We ran r2SCAN+D3(BJ)-ATM on NaBaSeF (P4/nmm, #129) (in the NaBaTeF lattice) and found that its lowest ω_opt(Γ) (< 0 if imaginary) is 30.92 cm⁻¹, its mean high-frequency relative permittivity is 3.666, its n_avg (long-wavelength limit, mean over directions) is 1.915 and its birefringence Δn (ne − no) is -0.082.
We ran rVV10 on WMoSSe3 (Pmn2_1, #31) and found that its lowest ω_opt(Γ) (< 0 if imaginary) is 22.54 cm⁻¹.
When Cd6S2Te3Se (P1, #1) (in the Hg6S2Te3Se lattice) is calculated with GGA-PBEsol, the lowest ω_opt(Γ) (< 0 if imaginary) is 33.82 cm⁻¹.
We ran GGA-PBEsol on NaScPb2O6 (R3, #146) ((10-10)-plane biaxial strain: +1%, cell clamped out of plane) and found that its lowest ω_opt(Γ) (< 0 if imaginary) is 117.0 cm⁻¹.
When PtPd5As (P4/mmm, #123) is calculated with GGA-PBEsol, the lowest ω_opt(Γ) (< 0 if imaginary) is 90.80 cm⁻¹, the ρab (phonon-limited, 300 K) is 9.911 μΩ-cm, the phonon-induced electrical resistivity in the c direction at 300 K is 16.69 μΩ-cm, the electron-phonon interaction constant lambda is 0.212 and the electronic mean free path ℓ at 300 K is 11.09 nm.
We ran GGA-PBEsol on Sc5Y3N8 (R-3m, #166) and found that its lowest ω_opt(Γ) (< 0 if imaginary) is 74.08 cm⁻¹.
When Y3CuZn3Si2 (P-62m, #189) is calculated with GGA-PBEsol, the lowest ω_opt(Γ) (< 0 if imaginary) is 115.0 cm⁻¹, the ρab (phonon-limited, 300 K) is 47.63 μΩ-cm, the phonon-induced electrical resistivity in the c direction at 300 K is 25.02 μΩ-cm, the electron-phonon interaction constant lambda is 0.207 and the electronic mean free path ℓ at 300 K is 8.865 nm.
We ran r²SCAN on Cd5S3Se2 (I-4m2) (+2% uniaxial strain along [001]) and found that its lowest ω_opt(Γ) (< 0 if imaginary) is 35.76 cm⁻¹.